DFT-r2SCAN run on MnPdHg (No. 9) (remark: the magnetic order is undecided) finished: magnetization M = 0.00 Bohr magnetons per atom
r2SCAN+rVV10 run on NaTl5Ag4S10 (I-4) finished: magnetization M = 0.00 Bohr magnetons per atom
DFT-r2SCAN run on ScTi8O6 (No. 164) (remark: the magnetic order is undecided) finished: magnetization M = 0.00 Bohr magnetons per atom
r2SCAN+rVV10 run on BaAg2SiS4 (No. 23) finished: magnetization M = 0.00 Bohr magnetons per atom
r2SCAN+rVV10 run on gallium vanadate (No. 148) finished: magnetization M = 0.00 Bohr magnetons per atom
DFT-HSE06 run on Ti8Ge15RuO48 (No. 1) finished: magnetization M = 0.00 Bohr magnetons per atom
DFT-r2SCAN run on CrB-type ScSi (Cmcm) finished: magnetization M = 0.00 Bohr magnetons per atom
DFT-r2SCAN run on Y2ThSiON4 (No. 140) finished: magnetization M = 0.00 Bohr magnetons per atom
r2SCAN+rVV10 run on Pt3Te (I4/mmm) finished: magnetization M = 0.00 Bohr magnetons per atom
DFT-r2SCAN run on ZnGe2S3 (No. 44) finished: magnetization M = 0.00 Bohr magnetons per atom
HSEsol run on Ca2Ge3O8 (No. 12) finished: magnetization M = 0.00 Bohr magnetons per atom
HSEsol run on PbIn15Te8S16 (No. 8) finished: magnetization M = 0.00 Bohr magnetons per atom
DFT-r2SCAN run on TlTi8Sn7F48 (No. 123) finished: magnetization M = 0.00 Bohr magnetons per atom
r2SCAN+rVV10 run on Cs4KAu3Cl2 (P4mm) finished: magnetization M = 0.00 Bohr magnetons per atom
DFT-r2SCAN run on W5MnC6 (No. 189) finished: magnetization M = 0.00 Bohr magnetons per atom
DFT-r2SCAN run on Sr2Bi2O5 (No. 62) finished: magnetization M = 0.00 Bohr magnetons per atom
DFT-HSE06 run on orthorhombic indium molybdate finished: magnetization M = 0.00 Bohr magnetons per atom
DFT-r2SCAN run on V6CN (No. 15) finished: magnetization M = 0.00 Bohr magnetons per atom
DFT-r2SCAN run on Ge2Ir2O3 (No. 2) finished: magnetization M = 0.00 Bohr magnetons per atom
r2SCAN+rVV10 run on CsNaZnGeP4 (No. 82) finished: magnetization M = 0.00 Bohr magnetons per atom
r2SCAN+rVV10 run on Bi4Cu8O4S7 (No. 10) finished: magnetization M = 0.00 Bohr magnetons per atom
DFT-r2SCAN run on Al16P8I13Br11 (No. 1) finished: magnetization M = 0.00 Bohr magnetons per atom
DFT-r2SCAN run on NaLa4Pd15 (No. 166) (remark: the magnetic order is undecided) finished: magnetization M = 0.03 Bohr magnetons per atom
r2SCAN+rVV10 run on Sb3AsTe6 (No. 11) finished: magnetization M = 0.00 Bohr magnetons per atom
r2SCAN+rVV10 run on rhodium(III) oxide (No. 167) finished: magnetization M = 0.00 Bohr magnetons per atom
r2SCAN+rVV10 run on Sc2SnTe (No. 141) finished: magnetization M = 0.00 Bohr magnetons per atom
DFT-r2SCAN run on SrAgAsS3 (No. 31) finished: magnetization M = 0.00 Bohr magnetons per atom
DFT-r2SCAN run on Zn3Ga6AlGe3N13 (No. 173) finished: magnetization M = 0.00 Bohr magnetons per atom
B3LYP run on Rh16(BO3)15(NO3) (No. 146) finished: magnetization M = 0.00 Bohr magnetons per atom
DFT-r2SCAN run on sodium dihydrogen phosphate (No. 14) finished: magnetization M = 0.00 Bohr magnetons per atom
DFT-PBEsol run on germanium telluride (No. 139) finished: magnetization M = 0.00 Bohr magnetons per atom
DFT-r2SCAN run on Hf2WB6 (No. 166) finished: magnetization M = 0.00 Bohr magnetons per atom